Computed values

PBEsol run on zincblende gallium phosphide, [110] axis strained uniaxially by +2% finished: m_e* = 0.33 mₑ; vs experiment: unstrained GaP (zincblende, F-43m): electron mass = 0.35 m_e
PBEsol run on Ga4N2PAs (Pm) finished: average DOS within approximately ±0.2 eV of the Fermi level = 0.112 states/eV per atom
mBJ run on Al3InN4 (Cm), [010] axis strained uniaxially by -1.5% finished: computed direct band gap = 3.146 eV
PBEsol run on Co2GePd2Si5 (P4mm) finished: average DOS within approximately ±0.2 eV of the Fermi level = 0.527 states/eV per atom
LDA run on Ca2Bi2Se5 (P-3m1) finished: computed band gap = 0.62 eV
PBE run on Y2ScAlN4 (R3m) (remark: doubtful: the gap is so narrow that the bands may be inverted) finished: m_e* = 0.24 mₑ
HSE06@PBE run on CO2 (P3221) finished: computed direct band gap = 8.769 eV
PBE run on pyrite-type SiAs2 (Pa-3) finished: average DOS within approximately ±0.4 eV of the Fermi level = 0.185 states/eV per atom
MACE-MPA-0+D3(BJ) (machine-learned potential) run on CuPt-ordered Ga2PAs (R3m), [11-20] axis strained uniaxially by +1.5% (remark: without LO-TO splitting) finished: highest-frequency Γ mode without LO–TO splitting = 347 cm^-1
rSCAN run on Sr2ZrHfO6 (Pmm2) finished: m_e* = 0.60 mₑ
r2SCAN run on Ti3Co3SnSi2 (P-62m) finished: E_form = -0.55 eV per atom
mBJ run on InGaS2 (I222) finished: directionally averaged hole effective mass (harmonic mean) = 0.603 mₑ
LDA run on Co2PdFe (P21/m) finished: average DOS within approximately ±0.2 eV of the Fermi level = 1.123 states/eV per atom, spin polarization near the Fermi level = -62.08 %, maximum spin magnetic moment on a single atom = 2.487 μB
PBEsol run on Fe2Pt3Mn3 (P4mm) (remark: doubtful) finished: average DOS within approximately ±0.2 eV of the Fermi level = 1.085 states/eV per atom, spin polarization near the Fermi level = -11.77 %, maximum spin magnetic moment on a single atom = 2.615 μB
Stillinger-Weber (force field) run on CdHg2Te3 (Imm2), under biaxial strain of -1.2% in the (001) plane finished: cell volume per atom = 33.5 Å³ per atom
LDA (VWN) run on SnSSe, 2D sheet finished: directionally averaged hole effective mass (harmonic mean) = 0.337 mₑ
PBEsol run on Sr2ZrSnO6 (C2/m) finished: computed band gap = 3.75 eV
LDA run on MnNbCl6 (P-31m), at the lattice parameters of MnNbBr6 finished: net magnetic moment μ = 0.50 μB/atom
PBE run on GdGaO3 (gadolinium orthogallate) (R3c) finished: net magnetic moment μ = 1.40 μB/atom
rigid-ion Morse (force field) run on CaSc2Si2O8 (P-3c1), under biaxial strain of -2.4% in the (0001) plane finished: strain energy = 8.784 meV per atom, mean biaxial stress (tension positive) = -3.912 GPa
SevenNet-0+D3(BJ) (machine-learned potential) run on 3R-gallium selenide, under biaxial strain of +0.8% in the (0001) plane finished: strain energy = 1.008 meV per atom, mean biaxial stress (tension positive) = 0.797 GPa
PBEsol+D3(BJ) run on Cd4HgS5 (P3m1), [0001] axis strained by +1.6%, remaining dimensions unchanged finished: computed band gap = 0.67 eV
optB86b-vdW run on Y2Sc5InN8 (C222) finished: directionally averaged hole effective mass (harmonic mean) = 0.380 mₑ
PBEsol run on GeSiC (P3m1) finished: average DOS within approximately ±0.2 eV of the Fermi level = 0.180 states/eV per atom